Calculated properties

Compound & Symmetry & Case & Theory & Remark & Result \\
\hline
Hf2CrB6 & No. 162 & - & DFT-PBEsol & - & density of states within about 0.4 eV of the Fermi level 0.268 states/eV per atom; spin polarisation near the Fermi level 38.64 %; largest spin moment on one atom 1.792 μB \\
Sc5CuZn4 & P4/mmm & neutral Cu-on-Sc antisite (site 3 of 3), 40-atom cell & r2SCAN+rVV10 & - & density of states within about 0.4 eV of the Fermi level 0.705 states/eV per atom \\
ordered RhMo0.5W0.5O5 & No. 25 & - & AM05 & - & density of states within about 0.4 eV of the Fermi level 0.361 states/eV per atom; spin polarisation near the Fermi level 8.01 %; largest spin moment on one atom 0.169 μB \\
YZrN2 & No. 123 & neutral yttrium vacancy (V(Y)), cell size N_atoms = 32 & DFT-PBEsol & - & density of states within about 0.4 eV of the Fermi level 0.173 states/eV per atom \\
Ta2Co & No. 140 & chromium atom occupying a cobalt lattice site (Cr(Co)), on 1 of 8 sublattice sites & OFR2 & - & density of states within about 0.4 eV of the Fermi level 1.016 states/eV per atom \\
NaIrPb2O6 & No. 146 & vanadium atom occupying a lead lattice site (site 1 of 2), on 1 of 6 sublattice sites & DFT-HSE06 & - & density of states within about 0.4 eV of the Fermi level 0.314 states/eV per atom \\
Sc3RhPt3 & No. 148 & zirconium atom occupying a scandium lattice site (Zr(Sc)), doped with 16.7% zirconium & OFR2 & - & density of states within about 0.4 eV of the Fermi level 0.505 states/eV per atom \\
Ag2RhBr6 & No. 162 & - & HSE12s & - & density of states within about 0.4 eV of the Fermi level 0.727 states/eV per atom \\
PtAl4Si & No. 123 & bismuth atom occupying a silicon lattice site (Bi(Si)), on 1 of 4 sublattice sites & LAK & - & density of states within about 0.4 eV of the Fermi level 0.259 states/eV per atom \\
MnAgAl2 & No. 123 & copper atom occupying a manganese lattice site (Cu(Mn)), on 1 of 8 sublattice sites & DFT-PBEsol & - & density of states within about 0.4 eV of the Fermi level 0.516 states/eV per atom; spin polarisation near the Fermi level -30.09 %; net spin moment of the cell 12.58 μB; largest spin moment on one atom 2.065 μB \\
Hf5Ge3 & No. 193 & niobium atom occupying a hafnium lattice site (Nb(Hf)) (8-fold site), on 1 of 20 sublattice sites & r2SCAN+rVV10+SOC & - & density of states within about 0.4 eV of the Fermi level 0.479 states/eV per atom \\
BaPdZnSb2 & No. 67 & phosphorus atom occupying an antimony lattice site (P(Sb)) (4-fold site), on 1 of 12 sublattice sites & DFT-r2SCAN & - & density of states within about 0.4 eV of the Fermi level 0.278 states/eV per atom \\
Mg3Y3AgCuZn & No. 174 & neutral silver on the yttrium site (Ag(Y)), cell size N_atoms = 27 & DFT (LDA) & - & density of states within about 0.4 eV of the Fermi level 0.777 states/eV per atom \\
Y2PtCu4Ga3 & No. 115 & - & r2SCAN+SOC & - & density of states within about 0.4 eV of the Fermi level 0.492 states/eV per atom \\
Hf2TiSnTe6S2 & P2/m & - & rev-vdW-DF2 & - & density of states within about 0.4 eV of the Fermi level 0.417 states/eV per atom; energy of mixing from Hf2TiSnS8 and Hf2TiSnTe8 in the P2/m structure 5.639 meV/atom \\
Ti5Ge3 & No. 69 & neutral interstitial hydrogen (H(i)), cell size N_atoms = 32 & MS-PBEl & - & density of states within about 0.4 eV of the Fermi level 0.947 states/eV per atom \\
Co2AlSi & No. 225 & gallium atom occupying a silicon lattice site (Ga(Si)), on 1 of 8 sublattice sites & DFT-r2SCAN & - & density of states within about 0.4 eV of the Fermi level 0.306 states/eV per atom; spin polarisation near the Fermi level 51.71 %; net spin moment of the cell 9.293 μB; largest spin moment on one atom 0.715 μB \\
HfIrGe & No. 62 & - & DFT-r2SCAN & - & density of states within about 0.4 eV of the Fermi level 0.507 states/eV per atom \\
Zr4NiCu & No. 124 & neutral copper vacancy (V(Cu)), cell size N_atoms = 24 & BEEF-vdW & - & density of states within about 0.4 eV of the Fermi level 1.207 states/eV per atom \\
HfV8W3 & P3m1 & - & optB88-vdW & - & density of states within about 0.4 eV of the Fermi level 0.766 states/eV per atom \\
Y2Rh3Si & No. 194 & - & DFT-PBEsol & - & density of states within about 0.4 eV of the Fermi level 0.515 states/eV per atom \\
Ni2AuSn4 & R-3m & - & DFT-HSE06 & - & density of states within about 0.4 eV of the Fermi level 0.288 states/eV per atom \\
RhCoP & No. 129 & neutral phosphorus on the cobalt site (P(Co)), cell size N_atoms = 24 & DFT-PBEsol & - & density of states within about 0.4 eV of the Fermi level 0.536 states/eV per atom \\
Yb9Si13Ge2 & No. 8 & intermediate pair & DFT-HSE06 & doubtful & density of states within about 0.4 eV of the Fermi level 0.379 states/eV per atom \\
GdNi7O12 & Im-3 & Sn substituting for Ni (6-fold site), 1 in 14 & DFT-HSE06 & - & density of states within about 0.4 eV of the Fermi level 0.000 states/eV per atom; net spin moment of the cell 28 μB; largest spin moment on one atom 6.952 μB \\
SmBi2O4Cl & P4/mmm & S substituting for Cl, 1 in 4 & DFT-PBEsol & - & density of states within about 0.4 eV of the Fermi level 0.703 states/eV per atom; spin polarisation near the Fermi level 95.10 %; net spin moment of the cell 19 μB; largest spin moment on one atom 4.864 μB \\
HfCoIn5 & No. 123 & - & r2SCAN+rVV10+SOC & - & density of states within about 0.4 eV of the Fermi level 0.429 states/eV per atom \\
NiAs-type ScTe & No. 194 & antimony atom occupying a scandium lattice site (Sb(Sc)), on 1 of 18 sublattice sites & WC & - & density of states within about 0.4 eV of the Fermi level 0.782 states/eV per atom \\
ordered Sr0.25Ca0.75Zn2 & No. 156 & - & DFT-PBEsol & - & density of states within about 0.4 eV of the Fermi level 0.474 states/eV per atom \\
ordered Hf1.5Ti1.5Si2 & No. 38 & - & DFT-r2SCAN & - & density of states within about 0.4 eV of the Fermi level 0.661 states/eV per atom; energy of mixing from Hf3Si2 and Ti3Si2 in the P4/mbm structure 35.89 meV/atom \\
Sr3Pd & No. 63 & hafnium atom occupying a strontium lattice site (Hf(Sr)) (14-fold site), on 1 of 18 sublattice sites & DFT-r2SCAN & - & density of states within about 0.4 eV of the Fermi level 0.832 states/eV per atom \\
Sr2Pd3AuGa4 & P-4m2 & - & HSE03 & - & density of states within about 0.4 eV of the Fermi level 0.444 states/eV per atom \\